First-principles data

rev-vdW-DF2 gives the band of the Si-O stretch of O bonded to Ir and Si (mixed with the rock of CH2 bonded to two C; 2 modes per cell) at the reacting site after the step O-H* + Ir(EtCp)(cod) → O-Ir(cod)* + EtCpH (cod = 1,5-cyclooctadiene) on Q³ α-cristobalite SiO2(101) surface (4.9 SiOH nm⁻²) (1.6 nm² cell) (remark: such values missed their lab check in r2SCAN+rVV10; the product may have lower forms) an intensity-weighted band centre (harmonic) of 985 cm⁻¹.